ThGeSe3 (P21/m) / r2SCAN+D4 / calculated density: 6.96 g/cm^3
Mg2NiIr2Si (Cmcm) / r2SCAN meta-GGA / calculated density: 9.93 g/cm^3 / formation energy with respect to competing phases: -22 meV atom⁻¹ / atomization energy per atom: 5.08 eV/atom / Fermi-level density of states: 0.47 per eV per atom
Cu24Al7Sb (Amm2) / r2SCAN meta-GGA / calculated density: 7.68 g/cm^3 / formation energy with respect to competing phases: 59 meV atom⁻¹ / atomization energy per atom: 3.91 eV/atom / Fermi-level density of states: 0.29 per eV per atom
Al8C3N4 (R3m) / r2SCAN meta-GGA / calculated density: 3.12 g/cm^3 / formation energy with respect to competing phases: 54 meV atom⁻¹ / atomization energy per atom: 5.63 eV/atom [measured: Al8C3N4 (R-3m): density 3.05 g/cm³]
SrThPd6 (P4/mmm) / r2SCAN meta-GGA / calculated density: 10.75 g/cm^3 / formation energy with respect to competing phases: 58 meV atom⁻¹ / atomization energy per atom: 4.74 eV/atom / Fermi-level density of states: 0.22 per eV per atom
Li47MoO24 (Pm) / r2SCAN meta-GGA / calculated density: 2.33 g/cm^3 / atomization energy per atom: 3.85 eV/atom
Ra3SnO (Imma) / HSE06 hybrid DFT / calculated density: 7.52 g/cm^3 / formation energy with respect to competing phases: -34 meV atom⁻¹
MgZnSi2O6 (R3) / r2SCAN meta-GGA / calculated density: 4.53 g/cm^3 / formation energy with respect to competing phases: 108 meV atom⁻¹ / atomization energy per atom: 5.63 eV/atom
ordered Hf0.5Zr0.5O2 (P212121) / r2SCAN meta-GGA / calculated density: 8.27 g/cm^3 / formation energy with respect to competing phases: 15 meV atom⁻¹ / atomization energy per atom: 7.66 eV/atom
TmTi31C32 (Cm) / r2SCAN meta-GGA / calculated density: 5.08 g/cm^3 / formation energy with respect to competing phases: 82 meV atom⁻¹ / Fermi-level density of states: 0.17 per eV per atom
RhAuGe2 (P-3m1) / r2SCAN meta-GGA / calculated density: 10.61 g/cm^3 / formation energy with respect to competing phases: 106 meV atom⁻¹ / atomization energy per atom: 4.33 eV/atom / Fermi-level density of states: 0.44 per eV per atom
ordered Ga1.5Al0.5O3 (R3) / r2SCAN meta-GGA / calculated density: 5.90 g/cm^3 / formation energy with respect to competing phases: 19 meV atom⁻¹ / atomization energy per atom: 5.29 eV/atom
La2HfTe4Se (Pnma) / r2SCAN+rVV10 / calculated density: 7.40 g/cm^3 / formation energy with respect to competing phases: 14 meV atom⁻¹ / atomization energy per atom: 5.12 eV/atom
ScW2Mo (P4/nmm) / GGA-PBEsol / calculated density: 12.26 g/cm^3 / formation energy with respect to competing phases: 13 meV atom⁻¹ / Fermi-level density of states: 0.58 per eV per atom
TaGe2 (P6222) / r2SCAN+rVV10 / calculated density: 11.36 g/cm^3 / formation energy with respect to competing phases: -2 meV atom⁻¹ / atomization energy per atom: 5.73 eV/atom / Fermi-level density of states: 0.39 per eV per atom [measured: density 11.392 g/cm³ (CrSi2 type, X-ray density)]
Hf3Hg2N2 (R-3m) / r2SCAN meta-GGA / calculated density: 14.50 g/cm^3 / atomization energy per atom: 5.33 eV/atom / Fermi-level density of states: 0.426 per eV per atom
PbLu6Bi9Te24 (Cm) / r2SCAN+rVV10 / calculated density: 7.52 g/cm^3 / formation energy with respect to competing phases: 35 meV atom⁻¹ / atomization energy per atom: 3.56 eV/atom / Fermi-level density of states: 0.18 per eV per atom
AgBO2 (P21/c) / r2SCAN meta-GGA / calculated density: 4.78 g/cm^3 / formation energy with respect to competing phases: 63 meV atom⁻¹ / atomization energy per atom: 5.31 eV/atom
LaBiO3 (P-43m) / r2SCAN+U / calculated density: 7.17 g/cm^3 / formation energy with respect to competing phases: 15 meV atom⁻¹
La2AcBC2N (Cmcm) / r2SCAN meta-GGA / calculated density: 7.11 g/cm^3 / formation energy with respect to competing phases: 29 meV atom⁻¹ / atomization energy per atom: 6.06 eV/atom / Fermi-level density of states: 0.31 per eV per atom
Ag3Au8 (C2/m) / r2SCAN meta-GGA / calculated density: 16.43 g/cm^3 / formation energy with respect to competing phases: 3 meV atom⁻¹ / atomization energy per atom: 3.30 eV/atom / Fermi-level density of states: 0.26 per eV per atom
Nb2Ge (P-62m) / r2SCAN meta-GGA / calculated density: 8.36 g/cm^3 / formation energy with respect to competing phases: 112 meV atom⁻¹ / atomization energy per atom: 5.98 eV/atom / Fermi-level density of states: 0.98 per eV per atom
Ni3Ir (Pm-3m) / r2SCAN meta-GGA / calculated density: 13.13 g/cm^3 / formation energy with respect to competing phases: 51 meV atom⁻¹ / atomization energy per atom: 5.23 eV/atom / Fermi-level density of states: 1.36 per eV per atom
orthorhombic NiGe (Pnma) / r2SCAN meta-GGA / calculated density: 8.21 g/cm^3 / formation energy with respect to competing phases: -38 meV atom⁻¹ / atomization energy per atom: 4.52 eV/atom / Fermi-level density of states: 0.29 per eV per atom
BaSc2OsGe (P4/nmm) / r2SCAN meta-GGA / calculated density: 6.71 g/cm^3 / formation energy with respect to competing phases: -62 meV atom⁻¹ / atomization energy per atom: 5.10 eV/atom / Fermi-level density of states: 0.06 per eV per atom
CsMgSb (P4/nmm) / r2SCAN+rVV10 / calculated density: 4.33 g/cm^3 / formation energy with respect to competing phases: -102 meV atom⁻¹ / atomization energy per atom: 2.55 eV/atom
Ca3SbN (P63/mmc) / r2SCAN meta-GGA / calculated density: 3.67 g/cm^3 / formation energy with respect to competing phases: 11 meV atom⁻¹ / atomization energy per atom: 4.00 eV/atom
Ac3AlO6 (Cmc21) / r2SCAN meta-GGA / calculated density: 7.81 g/cm^3 / formation energy with respect to competing phases: 25 meV atom⁻¹ / atomization energy per atom: 6.69 eV/atom
CaNiSi (P21/c) / r2SCAN meta-GGA / calculated density: 3.82 g/cm^3 / formation energy with respect to competing phases: -5 meV atom⁻¹ / atomization energy per atom: 4.39 eV/atom / Fermi-level density of states: 0.29 per eV per atom
NdAl3C3 (R3m) / r2SCAN+rVV10 / calculated density: 4.70 g/cm^3 / formation energy with respect to competing phases: 28 meV atom⁻¹
PtGaAl (F-43m) / r2SCAN meta-GGA / calculated density: 9.37 g/cm^3 / formation energy with respect to competing phases: 8 meV atom⁻¹ / atomization energy per atom: 4.84 eV/atom / Fermi-level density of states: 0.36 per eV per atom
KTlHg2S4 (I222) / r2SCAN+rVV10 / calculated density: 5.91 g/cm^3 / formation energy with respect to competing phases: 10 meV atom⁻¹ / atomization energy per atom: 2.64 eV/atom